crystal; case; functional; remark; E_a from the adsorbed reactant [eV]
the reaction Mo((CH3)3CN)2(N(CH3)2)2* → Mo((CH3)3CN)2(N(CH3)2)* + N(CH3)2* on Mo(321) precovered with 1.8 (CH3)3CN per nm²; 1.67 nm² cell; r2SCAN+rVV10//rev-vdW-DF2; "the same calculation in rev-vdW-DF2 missed its lab check on clean surfaces' barriers; it may split as it lands"; 0.18